ScTi2FeO6 [R3] | PBEsol | magnetization M 0.30 μ_B/atom
monoclinic O8RhSSe [Cm, #8] | SCAN+rVV10 | magnetization M 0.09 μ_B/atom
cubic CoF6Na2 [Fm-3m, #225] | LDA | magnetization M 0.11 μ_B/atom
tetragonal Co2RbSe2 [I4/mmm, #139] | LDA | magnetization M 0.28 μ_B/atom
SrCaIrGaO6 [Cm], +2% uniaxial strain along [001], other dimensions held | HSE06 | magnetization M 0.20 μ_B/atom
tetragonal BaCaMnO4 [I4mm, #107], uniaxial strain ε = +0.5% along [001] | r²SCANh | magnetization M 0.00 μ_B/atom
monoclinic CoN2O8Sr2 [C2/m, #12] | HLE16 | magnetization M 0.23 μ_B/atom
monoclinic AgMnSe4Ti [C2/m, #12], with the lattice vectors of AgMnTiS4 | r2SCAN | magnetization M 0.00 μ_B/atom
Mn4Rh4Ir3PtSi4 [P-43m] | HISS | magnetization M 1.32 μ_B/atom
monoclinic Fe2Ir3 [C2/m, #12], 120° spiral spin structure | LDA | magnetization M 0.00 μ_B/atom
RaVF6 [R-3m] | revM06 | magnetization M 0.12 μ_B/atom
trigonal Al4Co3Cu [P3m1, #156] | v2-sregTM | magnetization M 0.54 μ_B/atom
monoclinic O7Si2Ti2 [C2/m, #12], uniaxial strain ε = +1.5% along [010] | HSE06 | magnetization M 0.18 μ_B/atom
trigonal FeHfO9RuSr3 [P3m1, #156] | mBEEF | magnetization M 0.27 μ_B/atom
tetragonal Al3Fe2Ru [P4/mmm, #123] | PBEsol+SOC | magnetization M 0.47 μ_B/atom
trigonal Al2La3O9Ti [P-3m1, #164], under 6 GPa | r2SCAN | magnetization M 0.07 μ_B/atom